Simulation summary

orthorhombic N1 Sb1 Ti3 (Cmcm, no. 63) by r²SCAN -> bulk elastic modulus 152 GPa
monoclinic Al2 Br8 Ti1 (C2/c, no. 15) by r2SCAN+U+rVV10 -> bulk elastic modulus 12 GPa
tetragonal Ga2 Mn5 Si1 (I4/mmm, no. 139) by r²SCAN -> bulk elastic modulus 127 GPa
tetragonal La2 Mo1 O6 (I41/acd, no. 142) by r²SCAN -> bulk elastic modulus 104 GPa
Nd4V5Si4O22 (P-1) by r2SCAN+U -> bulk elastic modulus 167 GPa
Sc6PtAs2S3 (C2/m) by r²SCAN -> bulk elastic modulus 95 GPa
hexagonal Al1 N2 Y3 (P63/mmc, no. 194) by r²SCAN -> bulk elastic modulus 109 GPa
monoclinic ordered ZnSnAs0.5P1.5 (C2, no. 5) by r²SCAN -> bulk elastic modulus 71 GPa
triclinic C11H10N2O4 (P-1, no. 2) by r2SCAN+rVV10 -> bulk elastic modulus 14 GPa
orthorhombic Al4 Ga4 Mg3 (Immm, no. 71) by r²SCAN -> bulk elastic modulus 65 GPa
monoclinic dysprosium tantalate (C2/c, no. 15) by r²SCAN -> bulk elastic modulus 169 GPa
hexagonal Bi3 Br1 La5 (P63/mcm, no. 193) by r2SCAN+rVV10 -> bulk elastic modulus 58 GPa
PtSnS (Pca21) by r²SCAN -> bulk elastic modulus 126 GPa
orthorhombic Bi2 In1 K2 Na1 (Ibam, no. 72) by r2SCAN+rVV10 -> bulk elastic modulus 19 GPa
rhombohedral O1 Zr3 (R-3c, no. 167) by r²SCAN -> bulk elastic modulus 140 GPa
tetragonal Cr1 Ru3 Ti4 (P4/mmm, no. 123) by r²SCAN -> bulk elastic modulus 196 GPa